SbAsSe3 (space group No. 144) was studied in r²SCAN+rVV10, where its step in the vacuum level across a free layer equals 1.09 eV.

Within r²SCAN+rVV10, Sb2TeSe2 (space group R3m) is found to have a step in the vacuum level across a free layer of 0.55 eV.

Within r²SCAN+rVV10, α-SnS (space group Pnma) is found to have a step in the vacuum level across a free layer of 0.00 eV.